Computed values

rhombohedral K3Au3Sb2 (R-3m, no. 166) by r2SCAN+rVV10 -> computed minimum vertical gap between the valence and conduction bands 1.12 eV, computed band gap in the presence of spin-orbit coupling 0.81 eV
monoclinic ScInCrCl6 (C2, no. 5) by r2SCAN+U+rVV10 -> computed minimum vertical gap between the valence and conduction bands 1.58 eV
triclinic Mn4O7F (P1, no. 1) by HSE -> computed minimum vertical gap between the valence and conduction bands 1.26 eV
trigonal Cs3SrCu2Br9 (P-3m1, no. 164) by HSE -> computed minimum vertical gap between the valence and conduction bands 0.64 eV
monoclinic Rb2Ce2NpS6 (C2/m, no. 12) by HSE -> computed minimum vertical gap between the valence and conduction bands 2.38 eV
monoclinic Cs3NdBi2Te6 (C2/m, no. 12) by HSE (remark: 4f levels left out) -> computed minimum vertical gap between the valence and conduction bands 2.41 eV
triclinic CuNi2Ge4O12 (P-1, no. 2) by HSE -> computed minimum vertical gap between the valence and conduction bands 1.11 eV
monoclinic SrY2Si3O10 (P2_1/m, no. 11) by HSE -> computed minimum vertical gap between the valence and conduction bands 6.57 eV, computed band gap in the presence of spin-orbit coupling 6.45 eV